Q: What does HSE06 on r2SCAN+rVV10 geometries give for layered hexagonal (held flat) AlN with Mg on 16.7% of the cation sites and Sn on 16.7% of the cation sites (stress-free, one quasi-random Al32Mg8Sn8N48 cell) (remark: not checked against measurements)?
A: The energy difference from the wurtzite phase, E − E_wurtzite is 222.8 meV per formula unit.

Task: estimate the r2SCAN + one-dimensional multiphonon theory with HSE06 coupling result for Mo on Ga's site in beta-Ga2O3 (space group C2/m) (on the Ga site with 6 O neighbours at a mean 2.00 Å, net spin 2 μB at charge +1 and 3 μB at charge 0) (remark: other routes probably dominate; such values missed their lab check badly, and real capture can be far faster).
Answer: σ_n (direct multiphonon, 300 K, q = +1) 3.8e-15 cm²

Q: What does ωB97M-V//r2SCAN+rVV10 give for the reaction Hf* + 4 F* + 2 HI(g) → HfF2I2(g) + 2 HF(g) at the added Hf atom (originally bonded to 6 F) on HfF4(100) with one added HfF4 unit (1.52 nm² cell) (remark: r2SCAN+rVV10 missed its lab check on which materials etch)?
A: The net reaction energy per atom removed is 2.82 eV.

Task: estimate the HSE result for an O vacancy near the interface of amorphous La2O3 on amorphous HfO2 (1.2 Å into the amorphous La2O3 from interface 1, at a site bonded to 1 Hf + 3 La) (remark: one site in one model; includes a wider rearrangement of the stack; not converged with the cell's size; a lower structure may be missing; this method missed its lab check).
Answer: +2/+1 CTL referenced to the VBM of amorphous La2O3 3.37 eV, conduction band minimum of amorphous La2O3 minus the (+2/+1) charge transition level 1.35 eV, +2/+1 CTL referenced to the VBM of amorphous HfO2 4.06 eV and conduction band minimum of amorphous HfO2 minus the (+2/+1) charge transition level 1.49 eV

Task: estimate the r²SCAN result for O-doped SiGe (F-43m, 7.3×10²⁰ cm⁻³, 3.12% of Ge sites substituted) (ordered alloy, periodic array of neutral dopants, at the undoped r2SCAN lattice, site symmetry mm2, no spin-orbit coupling) (remark: not checked against measurements).
Answer: energy shift upon doping of the lowest component of the split valence band maximum -0.242 eV, VBM spectral weight (lowest split component) 18 %, change in energy with doping of the next-to-lowest level arising from valence band edge splitting -0.171 eV, spectral weight in the next-to-lowest level arising from valence band edge splitting 28 %, doping-induced shift of the third-lowest level into which the valence band edge splits 0.017 eV and percentage spectral weight of the third-lowest split VBM level 30 %

Task: estimate the rev-vdW-DF2 result for hydrogen loss from adsorbed CH3CH(CH3)NCCH2 (CH3CH(CH3)NCCH2* → CH3C(CH3)NCCH2* + H*) on the Ni/Si-terminated NiSi(010) slab with bulk axes b < a < c (remark: not checked against measurements).
Answer: ΔE_r (each adsorbed species calculated separately) 0.15 eV

Q: What does RPBE//rev-vdW-DF2 give for Co(0001): Co(CH3N(CH3)CH2CHN(CH3)CH3)Cl2* -> CoCl2* + CH3N(CH3)CH2CHN(CH3)CH3* (remark: this method puts whole depositions too far uphill)?
A: The ΔE_r (each adsorbed species calculated separately) is -0.75 eV.

Task: estimate the r2SCAN ΔSCF on HSE06 geometries result for a Si atom (bonded to 1 O at 1.68 Å, 1 Ge at 2.40 Å and 1 Si at 2.41 Å; 1.4 Å from the defect's centre; 0.6 Å into the Si0.5Ge0.5 from the interface) at an O vacancy (charge 0; 0.2 Å into the Si0.5Ge0.5 from the interface) in a stack of SiO2 on (001)-oriented Si0.5Ge0.5 strained to match the silicon lattice (remark: atoms' shifts narrowly missed their lab check; one small model of the interface; the alloy is an ordered stand-in; the frozen core made Si's shifts 12% too large in test molecules).
Answer: Si 2p core-level shift relative to the mean binding energy inside defect-free Si0.5Ge0.5 1.35 eV

Task: estimate the rev-vdW-DF2 result for an ordered monolayer of the thiol C8H18S (R-SH → RS* + ½ H2, R = octyl) on uncoated RuAl(110) substrate (5.32 molecules per square nanometre, with 2 in the computational cell) (remark: this kind of calculation missed its lab check; r2SCAN+rVV10's magnetism here may be an artefact).
Answer: SAM thickness (uncoated surface's top atom to molecules' top atom, H atoms excluded) 11.7 Å

Q: What does r²SCAN give for substitutional N on the Si sublattice with added H, close to the interface of SiO2 on Si(001) (model 3) (7.3 Å from interface 1 on the Si side) (remark: one site in one model; shallow levels aren't counted; the passivant doesn't stay bonded at the defect)?
A: The stable charge state throughout the Si band gap is 0.00 e.

Q: What does HSE06 ΔSCF on r2SCAN geometries give for a sulfur–tin defect pair (S_O–Sn_Hf) in monoclinic hafnium(IV) oxide (space group #14) (charge 0, on the O site with 3 Hf at 2.04 to 2.14 Å, atom: Hf with 6 O at 2.04 to 2.28 Å and 1 S at 2.52 Å, 2.5 Å from the defect) (remark: such values missed their lab check, which had only other elements; the frozen core may make Hf's shifts 10 to 20% too large)?
A: The Hf 4f core-level shift relative to the perfect crystal is -0.20 eV.

Q: What does r2SCAN+rVV10 give for a Hf atom (in C6H18HfN3; bonded to 3 N, and to Ge of the surface) of the adsorbed product of the step Ge-H* + Hf(NMe2)4 → Ge-Hf(NMe2)3* + HNMe2 on Ge(111):H with a single H on every topmost Ge atom (coverage = 0.80/nm2) (remark: the product may have lower forms)?
A: The internuclear distance of the hafnium-nitrogen bond is 2.01 Å, the distance from adsorbate Hf to the bonded surface Ge atom is 2.80 Å and the Δz above the uppermost heavy atom of the adsorbate-free surface is 3.1 Å.